DFT results

Task: estimate the DFT (PBE) result for neutral molybdenum on the scandium site in ScTaMo4 (No. 216) (24-atom supercell).
Answer: density of states within about 0.4 eV of the Fermi level 0.713 states/eV per atom

Q: What does MS2 give for TaNbC2 (No. 156)?
A: The density of states within about 0.4 eV of the Fermi level is 0.732 states/eV per atom.

Q: What does DFT-LDA give for sulfur incorporated on the chlorine sublattice (site 6 of 6) in Sb4P3Cl3 (No. 6) (16.7% S doping)?
A: The density of states within about 0.4 eV of the Fermi level is 0.187 states/eV per atom.

Task: estimate the DFT-LDA result for GeSi3C3Sn (No. 156).
Answer: density of states within about 0.4 eV of the Fermi level 0.130 states/eV per atom

Q: What does revPBE give for NbCrP (No. 62) (remark: doubtful: the cell's symmetry or starting geometry may have kept it from a lower structure)?
A: The density of states within about 0.4 eV of the Fermi level is 0.771 states/eV per atom, the spin polarisation near the Fermi level is 17.82 % and the largest spin moment on one atom is 1.264 μB.

Task: estimate the DFT (PBEsol) result for phosphorus incorporated on the sulfur sublattice (site 3 of 4) in Ta2CuS4 (No. 156) (1/16 substitution) (remark: doubtful).
Answer: density of states within about 0.4 eV of the Fermi level 0.407 states/eV per atom

Q: What does DFT (PBEsol) give for the (11-20) surface of PdSe (P63/mmc) (7.6 Å film)?
A: The density of states within about 0.4 eV of the Fermi level is 0.565 states/eV per atom.

Q: What does DFT (r2SCAN) give for Ba (No. 229)?
A: The density of states within about 0.4 eV of the Fermi level is 1.413 states/eV per atom, the shear modulus (Hill average) is 6.06 GPa, the Young's modulus (Hill average) is 14.70 GPa, the elastic constant C11 is 12.91 GPa, the elastic constant C12 is 6.37 GPa and the elastic constant C44 is 9.14 GPa.
When it is measured, the shear modulus is 4.84 GPa, the Young's modulus is 12.8 GPa (A2, 298 K), the C11 is 12.6 GPa (single crystal), the C12 is 8 GPa (single crystal) and the C44 is 10 GPa (bcc).

Task: estimate the DFT (PBEsol) result for Ni8Ge5Si3 (No. 6).
Answer: density of states within about 0.4 eV of the Fermi level 0.313 states/eV per atom

Q: What does DFT (PBEsol) give for a two-dimensional structure of Zr2Te2P?
A: The density of states within about 0.4 eV of the Fermi level is 0.381 states/eV per atom.

Task: estimate the DFT (PBEsol) result for cobalt incorporated on the titanium sublattice in NiAs-type TiAs (biaxial ε_∥ = -0.8% on (0001), doping level 1/18).
Answer: density of states within about 0.4 eV of the Fermi level 0.765 states/eV per atom, spin polarisation near the Fermi level -0.85 %, net spin moment of the cell 1.742 μB and largest spin moment on one atom 0.861 μB

Q: What does DFT-LDA give for scandium incorporated on the tantalum sublattice in 1T-TaS2 (25% Sc doping)?
A: The density of states within about 0.4 eV of the Fermi level is 0.332 states/eV per atom.